Simulation summary

Crystal, Space group, System, Method, Volume per atom [Å³ per atom]
Bi₂SrO₄, "R3̄m, no. 166", under uniaxial strain of +4.5% in the [112̄0] direction, CHGNet 0.3.0+D3(BJ) (machine-learned potential), 18.5